Calculated properties

α-Al2O3 [R-3c], Hf on Al's site, charge 0, spin 1/2, about C3 symmetry, nucleus: Al with 6 O at 1.86 to 2.00 Å, 2.78 Å from the atom with the most spin | HSE06 (remark: the isotropic part lacks core polarization) | isotropic ²⁷Al hyperfine coupling a -5.62 MHz | axial ²⁷Al hyperfine coupling b (A∥ = a + 2b) 1.14 MHz
Al1 N1, H_i defect, charge 0, spin 1/2, about C3v symmetry, nucleus: Al with 4 N at 1.89 Å, 3.8 Å from the atom with the most spin, mean of 3 alike | HSE06 (remark: this charge is never the stable one; the isotropic part lacks core polarization) | isotropic ²⁷Al hyperfine coupling a 3.01 MHz | axial ²⁷Al hyperfine coupling b (A∥ = a + 2b) 0.58 MHz